When Tb2Mo2C3 (C2/m) is calculated with r2SCAN meta-GGA, the formation energy is -0.45 eV per atom.
We ran r2SCAN meta-GGA on Be2La2SiO7 (P-421m, no. 113) and found that its formation energy is -3.40 eV per atom.
We ran r2SCAN meta-GGA on SrTe3O8 (P42/m) and found that its formation energy is -1.53 eV per atom.
When anti-PbCl2-type cesium sulfide is calculated with r2SCAN+rVV10, the formation energy is -1.28 eV per atom. In experiments on it, the formation enthalpy is -339 kJ/mol (298 K).
We ran r2SCAN meta-GGA on BeB10C4 (C2, no. 5) and found that its formation energy is 0.00 eV per atom.
When Ni4As3Se2 (R3m, no. 160) is calculated with DFT (PBEsol), the formation energy is -0.33 eV per atom.
When TlPb2Br4Cl3 (C2/m) is calculated with r2SCAN+rVV10, the formation energy is -1.03 eV per atom.
When SnNa3SbO6 (P1, no. 1) is calculated with r2SCAN meta-GGA, the formation energy is -1.82 eV per atom.